DFT results

H2S adsorbed at the bare (001) face of monoclinic ZrO2, coverage 0.93 per nm², intact / r2SCAN+rVV10 (remark: not checked against measurements; the surface is metastable, as it has a lower form; at best metastable, as a reacted form is lower in r2SCAN+rVV10) / adsorption energy (negative if bound): -0.99 eV
H2 on unpassivated, bare Co(0001), coverage 1.19 per nm², intact / r2SCAN+rVV10 (remark: partly dissociated, with a bond stretched by over 18%; at best metastable, as a reacted form is lower in r2SCAN+rVV10) / deformation energy of the surface: 0.06 eV / deformation energy of the adsorbate: 0.26 eV / interaction energy of the deformed adsorbate and surface: -0.65 eV / nonlocal dispersion term of the adsorption energy: -0.07 eV / zero-point energy change on adsorption: 0.08 eV / highest harmonic wavenumber of the adsorbate: 2583 cm-1
Ru(CO)4⁺ + H2O + 2e⁻ channel in electron ionization of gas-phase Ru(CO)4(OH2) / PBE0-D3(BJ)//ωB97X-D3(BJ) (remark: not checked against measurements) / thermochemical threshold energy at 0 K: 7.75 eV
otherwise H-terminated Si(001)-(2×1) with rebonded SB steps, reaction GeH3SiH3(g) → GeH3* + SiH3* (dissociative adsorption) at two neighbouring rebonded atoms at a step's foot (bare Si and bare Si), 4.73 nm² cell / rev-vdW-DF2//r2SCAN+rVV10 (remark: not checked against measurements) / adsorption energy before reaction (negative if bound): -0.67 eV / reaction energy (from the separated reactants to the product, at the best site found): -2.74 eV
Al0.67Sc0.33N with 16.7% cation-site Ga doping in the layered-hexagonal (h-BN-type) phase, layers held planar, clamped to the wurtzite phase's (0001) plane at +1% biaxial strain, one quasi-random Al24Sc16Ga8N48 cell / r2SCAN+rVV10 / effective coordination number of Al: 3.6 / mean bond length of Al: 1.879 Å / effective coordination number of Sc: 4.5 / mean bond length of Sc: 2.064 Å / effective coordination number of Ga: 3.5 / mean bond length of Ga: 1.912 Å
one N atom replacing one O atom in a-InGaZnO4 at a reduced density of 4.75 g/cm³, at an O site originally bonded to Ga at 1.82 Å, In at 2.15 Å, In at 2.16 Å, Fermi level at the conduction band minimum, against ½N2 and ½O2 / r2SCAN (remark: a learned potential made the glass; not checked against measurements, and a related check on crystals missed; one site in one model) / formation energy (charge -1): 4.03 eV
hydrogen-covered GaN(0001), reaction GaCl(g) + H* → GaHCl* (insertion in a surface bond) at a surface Ga atom, H on three top atoms in four, 1.05 nm² cell / RPBE//r2SCAN+rVV10 (remark: not checked against measurements) / adsorption energy before reaction (negative if bound): -0.88 eV / reaction energy (from the separated reactants to the product): -0.68 eV
silicon–oxygen bond rupture by F⁻ in water for the Si(OH)3–OSn(OH)3 cluster representing tin silicate, 3 further explicit waters, etchant at 1 mol/L, associative path / ωB97M-V/SMD//B3LYP-D4 (remark: this method missed its lab check; the metal has fewer neighbors than in many solids, so may react far more easily than its film; the metal may hold too few waters; forms with a further bridge, which can be much lower, were left out) / Gibbs energy barrier at 25 °C (largest rise from the reactants or any minimum reached first): 61.1 kJ/mol / log10 of the Eyring rate per bond in s⁻¹ (25 °C, 1 mol/L of etchant): 2.1
alpha-quartz SiO2 (P3221), O–P defect pair (O_i–P_Si), charge -1 / r2SCAN / Bader charge of O (one atom 0.8 Å from the defect's centre): -1.53 e / Bader charge of O (mean over 2 atoms 1.8 Å from the defect's centre): -1.55 e / Bader charge of Si (one atom 2.1 Å from the defect's centre): 3.22 e / Bader charge of O (one atom 2.1 Å from the defect's centre): -1.57 e / Bader charge of O (one atom 2.2 Å from the defect's centre): -1.57 e / Bader charge of Si (one atom 2.9 Å from the defect's centre): 3.23 e
ion-pair dissociation of gaseous NiI into Ni⁺ and I⁻ by electron impact / CCSD(T)//ωB97X-D3(BJ) (remark: not checked against measurements) / thermochemical threshold energy at 0 K: 7.53 eV
TiO2 (anatase, 8 f.u.) with Ti partially replaced by 1 Mg and 2 Ta, lowest arrangement found, stress-free, space group Cm, the ideal anatase cell's axes a ≤ b, single domain at 0 K and fixed strain / r2SCAN+rVV10 with PBEsol's Born charges and ε∞ (remark: this method missed its lab check; the cell is polar, so this may be a frozen ferroelectric's response) / mean static permittivity: 53.3 / static permittivity along a: 65.2 / static permittivity along b: 74.5 / static permittivity along c: 20.2
diamond (C), interstitial H, net spin 0 μB at charge +1 and 1 μB at charge 0 / HSE06 / transition level above valence band (+1/0): 1.54 eV / transition level below conduction band (+1/0): 3.75 eV
freestanding HfO2 membrane with (010) faces and 5 cation layers, derived from the polar oIII polymorph (Pca2_1), polar axis c, bare / LDA on r2SCAN+rVV10 geometries (remark: not checked against measurements; it may have no barrier to the lower form; only metastable) / surface energy (mean of both faces): 2.28 J/m2 / energy relative to the bulk monoclinic (P21/c) phase: 797.8 meV per cation / magnitude of the difference between its faces' vacuum levels: 0.03 eV
InP (F-43m), slip by 1/6[11-2] on the (111) plane, in the glide set, under 3% tensile strain along the plane's normal, counting the work against that constant stress / PBEsol on r2SCAN geometries (remark: not checked against measurements) / unstable stacking fault energy (relaxed only along the normal): 1003 mJ/m² / fault energy after the whole slip (relaxed only along the normal): 20.7 mJ/m²
the gas-phase reaction MoH2Cp2 + SiF(OSiH3)3 → MoHCp2F + SiH(OSiH3)3, second reactant: a molecular model of a fluoride; surface modeled: silica / PBE0-D3(BJ)//ωB97X-D3(BJ) (remark: not checked against measurements) / reaction enthalpy at 298 K: 141.4 kJ/mol
Ge, Ta hopping between interstitial positions, path: the lowest for long-range travel, charge +1 / r2SCAN / migration barrier: 1.07 eV